Simulation summary

Si-I, S-vacancy complex, charge +1, spin 1/2, about Cs symmetry by PBEsol on HSE06 geometries -> net unpaired spin on all sulfur atoms combined 0.01 electrons, net unpaired spin on all silicon atoms combined 0.99 electrons